[r2SCAN+rVV10] BaZn2Sb2 [Pnma], (001) surface, ending in Ba over Sb: isotropic surface stress f (tensile positive) = -0.3 N/m
[r²SCAN] Y2Mn2Si2C [C2/m], (001) slab, outermost layer Si, subsurface Y: isotropic surface stress f (tensile positive) = 1.9 N/m
[r²SCAN] CaLaMg [P4/nmm], (001) slab, outermost layer Ca, subsurface Mg: isotropic surface stress f (tensile positive) = 0.9 N/m
[r²SCAN] RuAl6 [Cmcm], (111) slab, outermost layer Al, subsurface Al and 2 Al: isotropic surface stress f (tensile positive) = 2.0 N/m
[r2SCAN+rVV10] lanthanum diselenide (LaSe2) [P4/nmm], (100) slab, outermost layer half a plane of LaSe2, subsurface LaSe2: isotropic surface stress f (tensile positive) = 0.5 N/m
[r²SCAN] Chevrel phase YbMo6Se8, (10-11) slab, outermost layer half a plane of Yb, subsurface Se: isotropic surface stress f (tensile positive) = -1.1 N/m
[r²SCAN] Sr2PtSn2 [C2/m], (20-1) slab, outermost layer Sr, subsurface Sr and Sn: isotropic surface stress f (tensile positive) = 0.6 N/m
[r2SCAN+rVV10] Bi4Sb2S9 [C2/c], (11-1) slab, outermost layer half a plane of Bi2S2, subsurface S: isotropic surface stress f (tensile positive) = -0.1 N/m
[r²SCAN] U2SbN2 [I4/mmm], (101) slab, outermost layer U, subsurface N: isotropic surface stress f (tensile positive) = 0.8 N/m
[r²SCAN] Ru3Si [P4/mmm], (100) surface, ending in half a plane of Ru over RuSi: isotropic surface stress f (tensile positive) = 2.4 N/m
[r²SCAN] β-yttrium trialuminide [R-3m], (10-11) slab, outermost layer half a plane of YAl, subsurface Y: isotropic surface stress f (tensile positive) = 1.4 N/m
[r²SCAN] Ho2Ni2Pb [Cmmm], (010) slab, outermost layer half a plane of Pb, subsurface Ho: isotropic surface stress f (tensile positive) = 1.1 N/m
[r2SCAN+rVV10] K3Os(SO2)(CN)4·H2O [P-1], (010) slab, outermost layer H, subsurface OH (out of ONH), N (out of ONH) and KC: isotropic surface stress f (tensile positive) = 0.2 N/m
[r2SCAN+rVV10] C6H4AgN5 [P-1], (021) slab, outermost layer 2 H (out of AgCNH2), subsurface C2N (out of C3N2H), half a plane of N, half a plane of C, half a plane of N, CNH (out of C3N2H), AgCN (out of AgCNH2) and H: isotropic surface stress f (tensile positive) = -0.1 N/m
[r²SCAN] wurtz-kesterite Ag2FeSiS4, (010) slab, outermost layer S, subsurface AgFeS: isotropic surface stress f (tensile positive) = 0.3 N/m
[r²SCAN] ordered Hf0.25Zr0.75Ru [R-3m], (11-20) slab, outermost layer HfZr3Ru4, subsurface HfZr3Ru4: isotropic surface stress f (tensile positive) = 3.2 N/m
[r²SCAN] Ca2NiZn [P2_1/m], (100) slab, outermost layer Zn, subsurface Ca: isotropic surface stress f (tensile positive) = 0.6 N/m
[r²SCAN] BaPt2S3 [P4_12_12], (100) slab, outermost layer Pt, subsurface S: isotropic surface stress f (tensile positive) = -0.1 N/m
[r²SCAN] LuTiSi [P4/nmm], (001) slab, outermost layer Lu, subsurface Si: isotropic surface stress f (tensile positive) = 1.3 N/m
[r²SCAN] Y2NiRu [P4/mmm], (100) slab, outermost layer half a plane of Y, subsurface NiRu: isotropic surface stress f (tensile positive) = 1.3 N/m
[r²SCAN] Y2Sc3Rh2 [C2/m], (001) slab, outermost layer half a plane of Sc, subsurface Y: isotropic surface stress f (tensile positive) = 1.3 N/m
[r2SCAN+U] MnInO3 [P63/mmc], (10-11) surface, ending in half a plane of In over 2 O: isotropic surface stress f (tensile positive) = 0.0 N/m
[r2SCAN+rVV10] Sn2GeF8 [C2/m], (20-1) slab, outermost layer F, subsurface F and 2 F: isotropic surface stress f (tensile positive) = 0.3 N/m
[r²SCAN] Fe3Ge4 [C2/m], (010) surface, ending in Fe3Ge4 over Fe3Ge4: isotropic surface stress f (tensile positive) = 1.2 N/m
[r²SCAN] Ti2N2S [P6_3/mmc], (0001) slab, outermost layer half a plane of S, subsurface Ti: isotropic surface stress f (tensile positive) = 0.3 N/m
[r2SCAN+rVV10] Ba2SnTe2Se2 [P21/m], (10-1) surface, ending in Ba over Te: isotropic surface stress f (tensile positive) = 0.1 N/m
[r²SCAN] L10 MnGa, (100) slab, outermost layer half a plane of Ga, subsurface Mn: isotropic surface stress f (tensile positive) = 0.9 N/m
[r²SCAN] Fe2Co13 [P-1], (120) surface, ending in Fe2Co13 over Fe2Co13: isotropic surface stress f (tensile positive) = 2.8 N/m
[r²SCAN] β-lead tellurite, (110) slab, outermost layer half a plane of Pb2Te2, subsurface O: isotropic surface stress f (tensile positive) = 0.4 N/m
[r2SCAN+rVV10] Ba2GaBiP [P2_1/m], (001) slab, outermost layer Ba, subsurface Bi: isotropic surface stress f (tensile positive) = 0.3 N/m
[r²SCAN] Mg5ZrPd6 [Immm], (100) surface, ending in Mg5ZrPd6 over Mg5ZrPd6: isotropic surface stress f (tensile positive) = 1.3 N/m
[r2SCAN+rVV10] CrTa2Se6 [C2/m], (10-1) slab, outermost layer half a plane of Se, subsurface Se, Ta, half a plane of Se and Cr: isotropic surface stress f (tensile positive) = 0.3 N/m